compound, system, functional, remark, result
Rh(MeCp)(chd) adsorbed on Rh(211) precovered with 7.9 NH per nm², "1.78 nm² cell, chd: 1,3-cyclohexadiene", optB88-vdW//rev-vdW-DF2, the same calculation in rev-vdW-DF2 missed its lab check on clean surfaces, binding energy to the surface (negative if bound) -1.22 eV
CH3CH(CH3)OH adsorbed on Mo(110) already carrying 5.3 Br adatoms per square nanometre, surface cell area 1.12 nm², RPBE//rev-vdW-DF2, "the same calculation in rev-vdW-DF2 missed its lab check on clean surfaces; the layer rearranges into a higher form than its reference, and a lower one may exist", binding energy to the surface (negative if bound) 0.28 eV; change in adsorption energy relative to the clean surface (positive = weaker binding) 0.42 eV
Al(CH3CH(CH2)CH3)3 adsorbed on Al/Ni-terminated NiAl(110) precovered with 1.2 iPr-amd per nm², "1.64 nm² cell, iPr-amd: N,N'-diisopropylacetamidinate", r²SCAN+rVV10//rev-vdW-DF2, the same calculation in rev-vdW-DF2 missed its lab check on clean surfaces; it may split as it lands, binding energy to the surface (negative if bound) -0.65 eV